Computed values

When a C atom (in C6H18HfN3; bonded to 3 H and N; C-N 1.47 Å; one of 5 alike) of reacted HfCp(NMe2)3 (split into C6H18HfN3 (on Si and Ti) and C5H5 (on Ti)) on clean (001) face of TiSi2 in the C54 structure (coverage = 0.64/nm2) is calculated with r2SCAN+rVV10 (remark: the thin slab distorts; the surface is metastable, as it has a lower form; other products may be lower), the min. C-H bond distance is 1.09 Å, the maximum bond distance r_max(C–H) is 1.10 Å and the height along the surface normal, measured from the adsorbate-free slab's topmost heavy atom is 2.9 Å.
We ran HSE06 on an N vacancy decorated with 2 F atoms in the interfacial region of SiO2 on the polar faces of GaN (d = 1.3 Å into GaN, interface 1: Ga-polar GaN(0001)/SiO2) (remark: one site in one model; this method missed its lab check) and found that its A_iso(69Ga) of the atom with the highest spin population, q = 0 is 4279.7 MHz.